* amorphous In-Ga-O with In:Ga = 1:5, O atom (bonded to 1 In and 2 Ga; 3.14 Å from the defect) at an O vacancy with two H 4.0 and 5.8 Å away (charge +2; as one H on metal and a hydroxyl; the missing O was bonded to 3 Ga; the metals nearest to the vacant site are Ga at 2.1 Å, Ga at 2.2 Å, Ga at 2.6 Å, Ga at 2.8 Å and Ga at 3.0 Å): r2SCAN (remark: such values missed their lab check; a learned potential made the glass; includes a lasting rearrangement of the glass) quadrupole coupling C_Q of ¹⁷O 5.58 MHz, field-gradient asymmetry η 0.28
* GaN, Mg-Cd pair ($\mathrm{Mg_{Ga}}$–$\mathrm{Cd_{Ga}}$), charge 0, spin 1, about Cs symmetry, nucleus: Mg with 4 N at 2.02 to 2.06 Å, part of the defect, 2.06 Å from the atom with the most spin: PBEsol on HSE06 geometries (remark: the isotropic part lacks core polarization) isotropic ²⁵Mg hyperfine coupling a 1.62 MHz, axial ²⁵Mg hyperfine coupling b (A∥ = a + 2b) -0.26 MHz
* SnF$_{4}$(001) facet, reaction SnBr3* + F* → Sn vacancy + SnFBr3(g) at a top Sn atom (originally bonded to 6 F), 1.65 nm² surface cell: rev-vdW-DF2//r2SCAN+rVV10 (remark: not checked against measurements; a state may be metastable) desorption energy of the etch product 1.57 eV
* substitutional Ti on the Ni sublattice at the NiAl(110)/bcc Ta(110) coincidence interface, Γ = 1/0.70 atoms/nm², 2:3 interface supercell, twisted by 0°, Ta lattice strained 0.1% and 0.1%: PBEsol (remark: not checked against measurements; an idealized interface, with no sites tried inside the Ta) segregation energy from a substitutional site in bulk NiAl (negative if bound) (most stable site) -0.98 eV
* otherwise adsorbate-free AlSb(110) surface, reaction Cl* + H* → HCl(g) (recombinative desorption) at two top atoms that face each other across a trough (Al-Cl and Sb-H), 1.61 nm² surface cell: ωB97M-V//r2SCAN+rVV10 (remark: not checked against measurements) reaction energy (to the separated products) 1.39 eV
* reaction Ru(dmpd)2* → Ru(CH3C(CH2)CHC(CH2)CH2)(dmpd)* + H* on Ru(10-15) precovered with 1.2 dmpd per nm², 1.69 nm² cell, dmpd: 2,4-dimethylpentadienyl: rev-vdW-DF2 (remark: this method missed its lab check on clean surfaces' barriers; an adsorbed state may be short-lived) activation barrier from the adsorbed reactant 0.29 eV
* beta-Ga$_{2}$O$_{3}$, native O interstitial ($\mathrm{O_{i}}$), total spin moment of 0 μB in the 0 charge state and 1 μB in the -1 charge state, with a metastable structure in the 0 charge state: DD-r2SCAN (remark: a lower electronic state was found; one charge is never the lowest (negative U); one vibration describes it poorly; other motions may carry the capture; the host also self-traps holes; from an extrapolated curve; such barriers missed their lab check, and real ones can be far lower) Marcus capture barrier (hole capture at charge -1) 0.00 eV
* N* on Sc-terminated ScSi(010), axes c < a < b, the most weakly bound atom of an adsorbed layer of 5.2 N atoms/nm² (3 per cell), with the others left on the surface, most stable site: rev-vdW-DF2 vibrational frequency of N in the fixed host (lowest of three modes) 309 cm⁻¹, vibrational frequency of N in the fixed host (middle of three modes) 373 cm⁻¹, vibrational frequency of N in the fixed host (highest of three modes) 609 cm⁻¹
* NbSi$_{2}$ (P6$_{2}$22), Au diffusing by the vacancy mechanism, Si-substitutional, in a pair with V_Si, rich limits at Δμ$_{i}$ = 0 or zero vacancy formation energy, whichever is reached first, without other compounds: PBEsol on r2SCAN geometries (remark: the same calculation in r2SCAN missed its lab check; diffusion in real samples may be far faster) activation energy of diffusion with equilibrium vacancies (Nb-rich) 2.46 eV, activation energy of diffusion with equilibrium vacancies (Si-rich) 3.45 eV
* alpha-Al$_{2}$O$_{3}$ (R$\bar{3}$c), vacancy-C pair ($\mathrm{V_{Al}}$–$\mathrm{C_{Al}}$), charge +2, spin 2, about C1 symmetry, nucleus: Al with 6 O at 1.83 to 2.01 Å, 1.86 Å from the atom with the most spin: HSE06 (remark: the ground state is unsure; the isotropic part lacks core polarization) principal ²⁷Al hyperfine value (smallest in size) -6.57 MHz, principal ²⁷Al hyperfine value (middle in size) -7.33 MHz, principal ²⁷Al hyperfine value (largest in size) -7.70 MHz
* hafnon (HfSiO$_{4}$), B on the Si site ($\mathrm{B_{Si}}$), μ$_{tot}$(q = 0) = 1 μB, μ$_{tot}$(q = -1) = 0 μB: DD-r2SCAN (remark: the carrier changes its orbital on the way; from an extrapolated curve; such barriers missed their lab check, and real ones can be far lower) classical capture barrier from the configuration-coordinate curves (hole capture at charge -1) 0.07 eV
* I-doped CdTe (F-43m, 2.3×10²⁰ cm⁻³, 1.56% of Te sites substituted), periodic dopant array, charge state q = 0, cell fixed to the undoped r2SCAN+rVV10 lattice, no SOC: LAK on r2SCAN geometries (remark: not checked against measurements) dopant scattering potential for electrons (rms matrix element times cell volume, between states 0.42 Å⁻¹ apart and 0.82 eV from the band edge) 76 eV Å³
* In-Ga-Zn oxide (amorphous, 2:3:1 metal atomic ratio), mean spectrum of 8 random O atoms, pristine, quenched model 1, 1 eV broadening, energies calibrated against the measured ZnO peak: r2SCAN with half a core hole (remark: such values missed their lab check; a learned potential made the glass) onset of the O K-edge absorption (where the cross-section reaches 0.25 Mb) 532.15 eV, centroid of the O K-edge absorption (over 528 to 548 eV) 538.97 eV, peak energy of the O K-edge absorption (1st of 2 peaks) 535.6 eV, peak energy of the O K-edge absorption (2nd of 2 peaks) 538.1 eV
* TiSi$_{2}$ (Cmcm), Ge on the Si site ($\mathrm{Ge_{Si}}$), most stable of the symmetry-inequivalent sites: PBEsol on r2SCAN geometries (remark: not checked against measurements) solution energy (against bulk Ge and bulk Si) 0.33 eV
* regular Si atom (as a self-trapping site) near the interface of SiO2 on Si(001) (model 4), 1.9 Å from interface 1 in a-SiO$_{2}$, coordinated by 4 O: TASK (remark: one site in one model; shallow levels aren't counted) stable charge across the gap of Si 0.00 e
* (111) face of bare silver, ordered monolayer of the thiol C7H8S (R-SH → RS* + ½ H2, R = benzyl): r2SCAN+rVV10 on rev-vdW-DF2 geometries (remark: not checked against measurements; without the metal adatoms that real thiolates bind; a small difference, which magnifies errors) reaction energy per added molecule (on going from 3.47 to 3.97 per nm², negative if favourable) -1.4 eV, reaction energy per added molecule (on going from 3.97 to 4.63 per nm², negative if favourable) -1.9 eV
* MgO, vacancy-N pair ($\mathrm{V_{Mg}}$–$\mathrm{N_{O}}$), charge 0, spin 1/2, about Cs symmetry, nucleus: O with 6 Mg at 1.96 to 2.16 Å, 3.24 Å from the atom with the most spin: HSE06 (remark: this charge is never the stable one) principal ¹⁷O hyperfine value (smallest in size) -1.53 MHz, principal ¹⁷O hyperfine value (middle in size) -1.58 MHz, principal ¹⁷O hyperfine value (largest in size) -7.76 MHz, core-polarization part of the isotropic ¹⁷O hyperfine coupling 1.51 MHz
* diamond-cubic Ge (Fd-3m), P on Ge's site next to a vacancy of Ge, at the measured lattice, charge 0, spin 1/2, about Cs symmetry, nucleus: Ge with 4 Ge at 2.44 to 2.47 Å, 4.18 Å from the atom with the most spin, mean of 2 alike: HSE06 (remark: probably depends on the cell's size; sensitive to the k-mesh; rough, as it's sensitive to the k-mesh; the isotropic part lacks core polarization) principal ⁷³Ge hyperfine value (smallest in size) -4.37 MHz, principal ⁷³Ge hyperfine value (middle in size) -4.64 MHz, principal ⁷³Ge hyperfine value (largest in size) -11.9 MHz
* CHCF$_{2}$(ads) on Rh(100): r2SCAN+rVV10//rev-vdW-DF2 (remark: the same calculation in rev-vdW-DF2 missed its lab check) formation energy (against CH4(g), HF(g) and H2(g)) 2.88 eV
* clean (0001) surface of cobalt, band of the Mo-Cl stretch of Cl bonded to Mo (one mode per cell) at the reacting site after the step MoO2Cl2 → MoO2Cl* + Cl*, cell area 0.8 nm²: r2SCAN+rVV10 (remark: the product may have lower forms) mean length of the stretching bonds 2.272 Å, Cartesian force constant between the bond's two atoms (along the bond) 13.5 eV/Å²
* a-Hf$_{0.5}$Zr$_{0.5}$O$_{2}$ on a-SiO$_{2}$, O vacancy (charge 0; 3.1 Å into the amorphous SiO2 from the interface; nearest its centre are Si at 1.4 Å, Si at 1.4 Å and O at 2.2 Å) in a stack: PBEsol on HSE06 geometries (remark: atoms' shifts narrowly missed their lab check; one small model of the interface) initial-state O 1s binding-energy shift caused by the defect (one atom 3.3 Å from the defect's centre, the higher in value of 2 sorts there) 0.17 eV, initial-state O 1s binding-energy shift caused by the defect (one atom 3.6 Å from the defect's centre, the lower in value of 2 sorts there) -0.02 eV, initial-state O 1s binding-energy shift caused by the defect (one atom 3.6 Å from the defect's centre, the higher in value of 2 sorts there) 0.08 eV, initial-state Si 2p binding-energy shift caused by the defect (one atom 3.6 Å from the defect's centre) -0.03 eV, initial-state O 1s binding-energy shift caused by the defect (one atom 3.7 Å from the defect's centre) 0.01 eV
* RuSi (Pm$\bar{3}$m), vanadium diffusing by the vacancy mechanism, occupying the Ru lattice site, associated with a missing Ru atom: r2SCAN Bader charge of V (in the lowest state) 0.90 e, magnetic moment of V (in the lowest state) 1.71 μB, relaxation volume (in the lowest state) -4.2 Å³, shortest V-Si distance (in the lowest state) 2.54 Å, shortest V-Ru distance (in the lowest state) 2.89 Å
* association complex formed by SnH$_{3}$Cl and BH$_{3}$ in the gas phase before they exchange ligands to yield SnH$_{4}$ and BH$_{2}$Cl, spin singlet: ωB97M-V//ωB97X-D3(BJ) (remark: not checked against measurements) enthalpy at 298 K relative to the separated reactants -56.1 kJ/mol
* In-Ga-Zn oxide (amorphous, 3:2:1 metal atomic ratio), O atom (bonded to 2 In and 2 Ga; 2.40 Å from the defect) at an O vacancy (charge 0; the missing O was bonded to 1 In, 2 Ga and 1 Zn; nearest metals Ga at 1.8 Å, In at 1.8 Å, Zn at 2.5 Å, Ga at 2.5 Å and Ga at 3.5 Å): HSE06 on r2SCAN geometries (remark: such values missed their lab check; a learned potential made the glass) quadrupole coupling C_Q of ¹⁷O -3.53 MHz
* hydroxylated hexagonal La$_{2}$O$_{3}$(0001) with a surface OH concentration of 10.0 × 10¹⁴ cm⁻², surface O atom (bonded to H and 2 La; accepting an H bond from O; 0.2 Å above the adsorbate-free surface's top heavy atom) beside intact adsorbed HCOOH, surface coverage 0.83 nm⁻²: r2SCAN ΔSCF on r2SCAN+rVV10 geometries (remark: its lab check passed, but had no case like this; one of several forms of this termination; the surface is metastable, as it has a lower form; the substrate's O line converged slowly; at best metastable, as a reacted form is lower; a bond of the surface opens) initial-state part of the O 1s shift (relative to the substrate's own line) 0.99 eV
* NiCl adsorbed on Ni-terminated δ-Ni2Si(100) (axes b < a < c) precovered with 7.6 CH3 per nm², 1.05 nm² cell: optB88-vdW//rev-vdW-DF2 (remark: the same calculation in rev-vdW-DF2 missed its lab check on clean surfaces; the surface itself rearranges; the layer rearranges into a higher form than its reference, and a lower one may exist; the search may have missed a lower arrangement of the layer) formation energy (against Ni(s), HCl(g) and H2(g)) -0.57 eV, change in adsorption energy from the clean surface (positive if weaker) 0.76 eV
* aqueous-phase scission of the silicon–germanium bond in SiH$_{2}$(GeH$_{3}$)-GeH$_{3}$ (a molecular model for SiGe) by the F⁻ ion, with 2 extra explicit water molecules and 1 M etchant, via an associative route: ωB97M-V/SMD//B3LYP-D4 (remark: this method missed its lab check; ωB97M-V's barriers for Ge and SiGe are far above those from measured etch rates) gas-phase electronic part of the Gibbs energy barrier at 25 °C -82.0 kJ/mol, continuum solvation part of the Gibbs energy barrier at 25 °C 104.0 kJ/mol, zero-point part of the Gibbs energy barrier at 25 °C -6.8 kJ/mol, thermal enthalpy part of the Gibbs energy barrier at 25 °C 0.9 kJ/mol, entropic (-TΔS) part of the Gibbs energy barrier at 25 °C 47.1 kJ/mol
* monoclinic (P21/c) Hf$_{0.5}$Zr$_{0.5}$O$_{2}$ with Al on 6.25% of cation sites and H on 3.12% of anion sites, fully relaxed Hf$_{15}$Zr$_{15}$Al$_{2}$O$_{62}$H$_{2}$ supercell, one special quasi-random structure: r2SCAN (remark: not checked against measurements) shortest edge of the pseudocubic cell 5.137 Å, middle edge of the pseudocubic cell 5.161 Å, longest edge of the pseudocubic cell 5.298 Å
* amorphous In-Zn-O with In:Zn = 1:5, O atom (of a hydroxyl; neighbours Zn at 2.06 Å (which has 4 O), Zn at 2.07 Å (4 O), Zn at 2.09 Å (4 O); H at 0.970 Å; 0.97 Å from the defect) at interstitial H (charge +1; as a hydroxyl; nearest metals Zn at 2.4 Å, Zn at 2.5 Å, Zn at 2.5 Å, Zn at 2.6 Å and Zn at 2.7 Å), broadened by 1 eV, energy scale aligned to the experimental peak of ZnO: r2SCAN with a full core hole (remark: such values missed their lab check; a learned potential made the glass; includes a lasting rearrangement of the glass) onset of the O K-edge absorption (where the cross-section reaches 0.25 Mb) 533.19 eV, centroid of the O K-edge absorption (over 528 to 548 eV) 539.18 eV, peak energy of the O K-edge absorption (1st of 2 peaks) 536.3 eV, peak energy of the O K-edge absorption (2nd of 2 peaks) 542.9 eV
* amorphous In-Ga-O with In:Ga = 1:2, Ga atom (with a share of the trapped electrons; neighbours O at 1.83, 1.92 and 1.98 Å; nearest metal Ga at 2.47 Å; 1.69 Å from the defect) at an O vacancy (charge 0; the missing O was bonded to 2 Ga; nearest metals Ga at 1.6 Å, Ga at 1.7 Å, Ga at 2.6 Å, In at 3.3 Å and In at 3.5 Å): r2SCAN (remark: such values missed their lab check; a learned potential made the glass; the sign means little, as η is near 1) quadrupole coupling C_Q of ⁷¹Ga 25.9 MHz, field-gradient asymmetry η 0.89
* cubic BAs (F$\bar{4}$3m), vacancy-Si pair ($\mathrm{V_{B}}$–$\mathrm{Si_{As}}$), defect charge of -2: r2SCAN (remark: such values missed their lab check, which had only other elements; one k-point can split like atoms by about 0.3 eV) initial-state B 1s binding-energy shift from the perfect crystal (mean over 3 atoms 2.5 Å from the defect's centre) -1.19 eV, initial-state B 1s binding-energy shift from the perfect crystal (mean over 2 atoms 3.6 Å from the defect's centre) -1.00 eV, initial-state B 1s binding-energy shift from the perfect crystal (one atom 4.2 Å from the defect's centre, the lower in value of 2 sorts there) -0.75 eV, initial-state B 1s binding-energy shift from the perfect crystal (mean over 2 atoms 4.2 Å from the defect's centre, the higher in value of 2 sorts there) -0.66 eV
* rutile GeO2 (P42/mnm), Ir on Ge's site, charge 0, spin 1/2, about D2h symmetry, nucleus: O with 2 Ge at 1.88 Å and 1 Ir at 1.94 Å, 1.94 Å from the atom with the most spin, mean of 2 alike: r2SCAN on HSE06 geometries (remark: in a test radical the isotropic part was over 25% off the all-electron value) isotropic ¹⁷O hyperfine coupling a -12.0 MHz, axial ¹⁷O hyperfine coupling b (A∥ = a + 2b) -15.3 MHz